First-principles data

* wurtzite gallium(III) nitride (No. 186), vacancy on the N sublattice neighboring P at the N position, N↑ − N↓ equivalent to 1 μB at q = 0 and 0 μB at q = -1: DFT (r2SCAN) generalised configuration coordinate offset ΔQ between the 0 and -1 charge states 2.55 amu^½ Å, largest single-atom relaxation between charge states 0 and -1 0.16 Å
* 4H-silicon carbide, vacancy on the C sublattice neighboring F at the C position, on two quasi-cubic C lattice sites, total spin moment 0 μB in the +1 charge state and 1 μB in the 0 charge state, a metastable rather than ground state in the +1 charge state: DD-r2SCAN generalised configuration coordinate offset ΔQ between the +1 and 0 charge states 3.45 amu^½ Å, largest single-atom relaxation between charge states +1 and 0 0.68 Å
* diamond cubic Si (Fd-3m), Pt on Si's site next to interstitial C, net spin 0 μB at charge 0 and 1 μB at charge -1, in a metastable form at charge 0: hybrid DFT (HSE06) (remark: the same atoms are lower as another defect) generalised configuration coordinate offset ΔQ between the 0 and -1 charge states 3.71 amu^½ Å, largest single-atom relaxation between charge states 0 and -1 0.23 Å
* zinc-blende gallium(III) phosphide (No. 216), Pd at the Ga position, N↑ − N↓ equivalent to 3 μB at q = 0 and 2 μB at q = -1: hybrid DFT (HSE06) (remark: the spin is unsure) generalised configuration coordinate offset ΔQ between the 0 and -1 charge states 2.70 amu^½ Å, largest single-atom relaxation between charge states 0 and -1 0.14 Å
* wurtzite aluminum nitride, C at the Al position, spin magnetic moments of 0 and 1 μB in charge states -1 and -2, respectively, metastable in charge state -1: DD-r2SCAN (remark: it has rearranged away from the named sites; one charge is never the lowest (negative U)) generalised configuration coordinate offset ΔQ between the -1 and -2 charge states 4.74 amu^½ Å, largest single-atom relaxation between charge states -1 and -2 0.91 Å
* zinc-blende GaAs (F-43m), N on As's site next to a vacancy of As, net spin 0 μB at charge +3 and 1 μB at charge +2: HISS (remark: one charge is never the lowest (negative U)) generalised configuration coordinate offset ΔQ between the +3 and +2 charge states 4.53 amu^½ Å, largest single-atom relaxation between charge states +3 and +2 0.32 Å